{"compound": "WMo₂ReS₈", "space_group": "P6̄m2", "system": "+2.4% biaxial (0001) strain at constant perpendicular cell length", "method": "PBE+D3(BJ)", "density of states within about 0.4 eV of the Fermi level [states/eV per atom]": 0.272, "energy relative to the unstrained cell [meV/atom]": 12.40, "mean in-plane stress, positive in tension [GPa]": 4.594}